DFT results

Calculations on a Re_Ga center in gallium phosphide (lowest-energy structure taken separately for each charge) with HSE (remark: a doubtful electronic state; it may have changed its form; not checked against measurements) yield a change in defect formation energy at +2% biaxial strain in the (001) plane, most favorable orientation, charge state +1, Fermi level at the VBM of 116 meV.